- Zr3Al3Si2C4 (P-3m1): hybrid DFT (HSE06) theoretical E$_{gap}$ 0.00 eV
- AlBP2 (Pmn21), +1.6% uniaxial strain along [001]: evGW0@r²SCAN theoretical E$_{gap}$ 1.46 eV
- rocksalt ZnO (Fm$\bar{3}$m), [001] axis strained uniaxially by -0.75%: GW (G0W0@HSE06) theoretical E$_{gap}$ 3.20 eV [experiment: unstrained ZnO (phase not stated): band gap 3.4 eV (bulk, experimental value)]
- Hf2Mn3Ga (R-3m), +1% biaxial strain in the (0001) plane: HISS theoretical E$_{gap}$ 0.00 eV
- InAl$_2$N$_3$ (P$\bar{3}$m1): RS-DDH theoretical E$_{gap}$ 3.88 eV
- SrPbHf$_2$O$_6$ (Imm2), uniaxially strained by +2% along [001], zero transverse strain: hybrid DFT (HSE06) theoretical E$_{gap}$ 4.66 eV
- AuBiOTe (Cmme): PBEsol+D3(BJ) theoretical E$_{gap}$ 0.00 eV
- CoAuBi$_3$ (P2$_1$/m), biaxial ε$_∥$ = -1%, (001) plane: PBEsol+DMFT theoretical E$_{gap}$ 0.00 eV
- InGa$_2$ (I4$_1$/amd): HISS theoretical E$_{gap}$ 0.00 eV
- Mg6HgO7 (R-3m): TASK theoretical E$_{gap}$ 2.09 eV
- PbHgS$_2$ (C2/m): hybrid DFT (HSE06) theoretical E$_{gap}$ 0.54 eV
- ZrSeHCl (R3m): HSE06+D3(BJ) theoretical E$_{gap}$ 2.63 eV
- ScGaAlN3 (P-3m1): MS0 theoretical E$_{gap}$ 1.21 eV
- Al$_3$P$_2$As (Imm2): hybrid DFT (HSE06) theoretical E$_{gap}$ 2.17 eV
- AlB4N5 (I-4m2), +2% uniaxial strain along [110], other dimensions held: DFT (r2SCAN) theoretical E$_{gap}$ 3.82 eV
- SnHgSe2 (P63mc): hybrid DFT (HSE06) theoretical E$_{gap}$ 0.64 eV